## Cl at the Σ9 symmetric tilt grain boundary with [1-10] tilt axis and (221) habit plane in fcc Ir, substituted for Ir where the boundary is most open, one solute atom per 0.89 nm² of grain boundary
r2SCAN meta-GGA results
remark: this method missed its lab check
segregation energy ΔE_seg from a bulk Ir substitutional site (negative if bound): -1.86 eV